First-principles data

r2SCANh predicts that orthorhombic TaBiO4 (using the r²SCAN-relaxed structure) has a calculated E_gap of 4.32 eV. Experiment gives TaBiO4 (phase not stated) a band gap of 2.6 eV. HSE06, corrected for spin-orbit coupling gives half-Heusler BiPdEr (remark: 4f levels left out) a calculated E_gap of 0.00 eV.